First-principles data

| crystal | space group | system | theory | result |
|---|---|---|---|---|
| Ti4Al2Sb | P4/nmm, no. 129 | - | r2SCAN meta-GGA | site magnetic moment (max.) 0.52 μ_B; magnetisation μ0M 0.00 T; Fermi-level spin polarization magnitude 0.00 %; energy advantage of parallel spin alignment over the best alternative arrangement -7.4 meV per magnetic atom |
| CuIn4Nb5O20 | P2/c, no. 13 | - | r2SCAN meta-GGA | calculated VBM–CBM gap 1.1 eV |
| CsSc2PaS4 | R-3m, no. 166 | - | r2SCAN meta-GGA | volume per atom 22 Å³ per atom |
| Sc15Zr21B4C36 | P4mm | (110) surface | r2SCAN meta-GGA | adsorption energy E_ads of F at the r2SCAN level -2.20 eV |
| trizinc diborate | P-1, no. 2 | - | HSE06 hybrid DFT | calculated VBM–CBM gap 4.7 eV |
| Ti2Mo2Mn | R-3m | - | r2SCAN meta-GGA | formation energy per atom -0.1 eV/atom |
| KGdCu8Mg2Si4Te4Se12 | Pm, no. 6 | - | r2SCAN meta-GGA | formation energy per atom -0.6 eV/atom |
| Zn8In3Ga5O20 | R3m | - | r2SCAN meta-GGA | r2SCAN electronic dielectric constant 4.08 |